Computed values

r2SCAN with independent particles and HSE06's gap gives YAgW$_{2}$O$_{8}$ (C2/m) a Abbe number of 30.2, a spread of the onset of absorption between polarisations of 0.13 eV, an electronic permittivity by independent particles of 4.48, a limiting solar efficiency of a film 500 nm thick of 0.0 % and an absorption coefficient at 589 nm of 0.00 per μm.